Compound	Symmetry	System	Theory	Remark	Result
amorphous mixed oxide of indium, gallium and zinc in the atomic proportions 1:3:2	-	O atom (bonded to 3 Ga and 1 Zn; 3.53 Å from the defect) at interstitial H (charge -1; as a hydroxyl; nearest metals Zn at 2.6 Å, Ga at 2.6 Å, Ga at 2.7 Å, In at 3.3 Å and In at 3.3 Å)	LAK on r²SCAN geometries	such values missed their lab check; a learned potential made the glass; metals trap two of the electrons, and in HSE06 such forms are almost never as stable as charge +1	quadrupole coupling C_Q of ¹⁷O -1.97 MHz
V_O near the a-Al₂O₃/bixbyite-In₂O₃(001) interface	-	4.7 Å into the bixbyite In2O3 from interface 1, total charge +2, reaction: H in the O vacancy + H on a nearby anion → the vacancy + H2	r²SCAN + transition-state theory with a kT/h prefactor	one path at one site in one model; the H2 is bound to the site; not checked against measurements	log10 of the zero-point-corrected forward rate per second (at 125 °C) 3.3; log10 of the zero-point-corrected forward rate per second (at 400 °C) 7.5
Ni(111) with adsorbed CH₃CH(CH₃)NCHCO	-	-	rev-vdW-DF2	-	net Bader charge on the adsorbate -0.57 e; work function change on adsorption (one adsorbate per 0.85 nm²) -1.20 eV; highest harmonic wavenumber of the adsorbate 3020 cm-1
wurtzite GaN with 8.33% Gd on the cation sublattice	-	ε = +1% (biaxial), (0001) film, Ga₄₄Gd₄N₄₈ SQS supercell, collective wurtzite-to-wurtzite inversion via the layered-hexagonal geometry	PBEsol	not checked against measurements	switching barrier 442.0 meV per formula unit; energy of the reversed state relative to the start, with the dopants left in place 0.4 meV per formula unit
amorphous HfO₂ surface with an OH density of 6.7 nm⁻²	-	HfCl4 adsorbed on a full inhibitor layer of acetic acid (bound by AcOH + OH* → C2H3O2* + H2O; 6.7 per nm²), 10 Pa gas pressure, 1.19 nm² cell	transition-state theory on HSE06-D3(BJ)//r²SCAN+rVV10	not checked against measurements; one patch of a glass that a learned potential made; with estimated vibrations	log10 of the equilibrium fractional coverage by the intact molecule, ignoring reactions (250 °C) -0.1
an O vacancy near the interface of amorphous HfO2 on amorphous InGaZnO4	-	2.8 Å into the amorphous InGaZnO4 from interface 2, at a site bonded to 1 Ga + 2 In + 1 Zn	HISS	one site in one model; shallow levels aren't counted; the defect moves or rebonds away from this site; a lower structure may be missing	stable charge across the gap of amorphous InGaZnO4 2 e
aqueous half-reaction [V(OH)(H2O)5]²⁺ + H⁺ + e⁻ ⇌ [V(H2O)6]²⁺	-	-	ωB97M-V/SMD//B3LYP-D4 with no outer waters	this method missed its lab check; the method's mean absolute error on like measurements is 0.49 V	standard reduction potential vs SHE 0.30 V
rhodium aluminide	Pm3̄m	randomly distributed substitutional Al on Rh sites, Rh-site fraction 24%, overall site fraction 11.8/100, no phonons, direction-averaged	r²SCAN + Kubo-Greenwood on PBEsol geometries	not checked against measurements; a cell changed shape, which a film might not allow	residual resistivity 98.9 μΩ cm; residual resistivity per defect concentration 8.4 μΩ cm per % of sites
NH(ads) → H(ads) + N(ads) on Ir(111) at 5.8 nm⁻² NH precoverage	-	simulation cell of 1.03 nm² in the surface plane	RPBE//rev-vdW-DF2	the layer rearranges into a higher form than its reference, and a lower one may exist	activation barrier from the adsorbed reactant 0.98 eV; reverse activation barrier from the separately adsorbed products 0.97 eV; energy of the transition state less that on the clean surface, both relative to the gas 0.72 eV
a-Si₃N₄ with 4.3 NH₂/nm² and 4.3 NH/nm²	-	reaction N-H* + RuCp2 → N-Ru(C5H5)* + CpH (RuCp2 = bis(cyclopentadienyl)ruthenium) at a full inhibitor layer of acetic acid (bound by AcOH + NH2* → C2H3O2* + NH3; 4.3 per nm²), lateral cell area: 1.16 nm²	r²SCAN+rVV10	one patch of a glass that a learned potential made; the slab has a lower form	Bader charge of the reacting N atom at the transition state -2.08 e; Bader charge of the reacting H atom at the transition state 0.36 e; Bader charge of the reacting Ru atom at the transition state 0.76 e; Bader charge of the reacting C atom at the transition state -0.17 e
4H-SiC (P63mc) with Sb on 1.56% of the C sites (7.6×10²⁰ cm⁻³)	-	periodic array of neutral dopants, site beside 4 Si (hexagonal), at the undoped r2SCAN lattice, site symmetry 3m, no spin-orbit coupling	r²SCAN	not checked against measurements; another form is close in energy, and other methods may prefer it	Fermi level above the conduction band edge (undoped host with as many electrons in rigid bands) 0.290 eV; density of states at the Fermi level (undoped host with as many electrons in rigid bands) 5.7e+21 per eV per cm³
gaseous bis(cyclopentadienyl)dimethylhafnium (HfCp2Me2)	-	C atom (bonded to H, 2 C and Hf; one of 10 alike), isolated-molecule calculation	RPBE ΔSCF on r²SCAN+rVV10 geometries	its lab check passed, but lacked some of these elements	core-level C 1s binding energy (from the vacuum level, calibrated to one measured line) 290.07 eV; core-level C 1s binding-energy shift (relative to C bonded to 4 H in gaseous CH4) -0.77 eV
bare Co(0001)	-	C atom (in CH3; bonded to 3 H, and to 3 Co of the surface) of reacted SiMe3Cl (split into C2H6Si (on Co), CH3 (on Co) and Cl (on Co)), coverage 1.19 per nm²	PBEsol ΔSCF on r²SCAN+rVV10 geometries	not checked against measurements; other products may be lower	core-level C 1s binding-energy shift (relative to C bonded to 3 H and Si in gaseous SiMe3Cl, after adding the adsorbate-free surface's work function) -1.10 eV
tungsten disilicide	I4/mmm	randomly distributed substitutional Si on W sites, W-site fraction 37%, overall site fraction 12.2/100, no phonons, direction-averaged	r²SCAN + Kubo-Greenwood on PBEsol geometries	not checked against measurements; the host has few or slow carriers, so it may be off severalfold; the lattice partly rebuilt itself on relaxing	residual resistivity 186 μΩ cm; residual resistivity per defect concentration 15 μΩ cm per % of sites
TiO₂ in the rutile structure with Ti partially replaced by Al and Ta (1 and 1, respectively, in 8 formula units)	-	single-domain (101) thin film coherent with RuO₂, at 0 K and constant strain, energetically preferred among sampled configurations, P1 structure, axes of the rutile parent cell	PBEsol	the same calculation in r2SCAN+rVV10 missed its lab check; for one orientation of the dopants; r2SCAN+rVV10 missed a lab check of how strain shifts anatase's soft mode; undoped rutile TiO2 comes out much too soft	polarization induced by 1 MV/cm (normal to the film, in the softer sense) 11.85 μC/cm²; energy density stored at 1 MV/cm (normal to the film, in the softer sense) 5.91 J/cm³
NO on a tetragonal MoSi₂(110) surface terminated by both Mo and Si atoms	-	-	r²SCAN+rVV10//rev-vdW-DF2	the same calculation in rev-vdW-DF2 missed its lab check on binding energies; some starts fell apart, so it may be short-lived	harmonic free energy of adsorption at 10 Pa (200 °C) -1.99 eV; harmonic free energy of adsorption at 10 Pa (300 °C) -1.73 eV; harmonic free energy of adsorption at 10 Pa (400 °C) -1.47 eV